DFT results

Crystal; System; Method; Remark; Result
(CH3)2NNH2* on CO-precovered Ir(111), 7.8 CO nm⁻²; 1.03 nm² surface supercell; rev-vdW-DF2; the layer rearranges into a higher form than its reference, and a lower one may exist; "d(N_ads–Ir_surf), shortest 2.14 Å; C-N bond length of the adsorbed species 1.48 Å; d(N–N) in the adsorbate 1.49 Å"
W_Ti-doped TiO2 anatase (I41/amd) at 6.25% Ti-site occupancy (1.8×10^21 cm^-3); periodically repeated neutral dopants, lattice constants fixed at the undoped r2SCAN values, no SOC; DFT-r2SCAN; not checked against measurements; M_rms·V_cell for dopant scattering of electrons (q = 0.66 Å⁻¹, states 0.12 eV from Ec) 72 eV Å³
As2Se3 in non-crystalline form; reaction As-Se + HCl → As-Cl + H-Se of one molecule with one As-Se bond, single 2.42 Å bond picked for low TS energy, attacked As 3-fold coordinated by Se, leaving Se 2-fold coordinated by As, bond angle at that Se 105°; r2SCAN+rVV10; "this method missed its lab check on reaction energies; a learned potential made the glass; the attacked bond doesn't fully break"; "Gibbs energy of reaction ΔrG (25 °C, all partial pressures 1 bar) 0.50 eV; Gibbs energy of reaction ΔrG (400 °C, all partial pressures 1 bar) 1.01 eV; Gibbs energy of reaction ΔrG (900 °C, all partial pressures 1 bar) 1.66 eV"
(Sr, Ge) co-doped layered hexagonal GaN with 8.33% Sr and 8.33% Ge on the cation sites, layers held flat; zero external stress, random alloy modelled by one Ga40Sr4Ge4N48 SQS; DFT-r2SCAN; not checked against measurements; energy referenced to the wurtzite polymorph 462.2 meV per formula unit
homogeneous gas-phase protolytic reaction between In(CH3)I2 and HI producing InI3 and CH4; -; ωB97X-D3(BJ); -; "change in entropy from reactants to products at 298 K and 1 bar -28.0 J/(mol K); change in zero-point energy on reaction 11.0 kJ mol⁻¹"
gallium arsenide (GaAs); nearest-neighbor Se_{As}–Be_{Ga} pair, charge 0, C3v symmetry, local vibrational mode: the 2nd highest of 2; DFT-r2SCAN; -; "fraction of the mode's kinetic energy localized on the defect's Be atom 0.90; highest single-atom kinetic energy fraction of the mode among 3 As neighbors at 2.28 Å from the defect Be atom 0.02; mode kinetic energy fraction on As at 2.28 Å from the defect Be atom (2nd highest value among 3 such neighbors) 0.02; fraction of the mode's kinetic energy on an As atom 2.28 Å from the defect's Be (3rd largest fraction among 3 such atoms) 0.02; angle between ⟨111⟩ and the displacement of the defect Be atom 0 °"
hydroxylated m-HfO2(001) with 7.6 bridging OH/nm²; band of the O-H stretch of hydrogen-bonded OH bonded to two Hf (one mode per cell) at the reacting site after the step O-H* + O-MoO2Cl* → (O)2MoO2* + HCl (earlier: MoO2Cl2 binds at O-H and loses Cl as HCl), 1.1 nm² supercell; DFT-PBEsol; "not checked against measurements; the product may have lower forms"; IR intensity per cell with the field normal to the surface 4.3 km/mol
non-crystalline In–Ga–Zn oxide with [In]:[Ga]:[Zn] = 1:2:1; "In atom (bonded to 6 O; 3.96 Å from the defect) at interstitial H (charge +1; as a hydroxyl; nearest metals Ga at 2.5 Å, Zn at 2.5 Å, Zn at 2.6 Å, In at 2.8 Å and Ga at 3.0 Å)"; DFT-r2SCAN; "not checked against measurements; a learned potential made the glass; without the cell's charged background, about 0.2 eV higher per unit of positive charge; with the core hole its sign may differ"; "In 1s binding energy shift in the initial-state approximation, relative to the In mean in the pristine film 0.11 eV; In 1s BE shift (initial state only, same atom, defective minus pristine) 0.03 eV"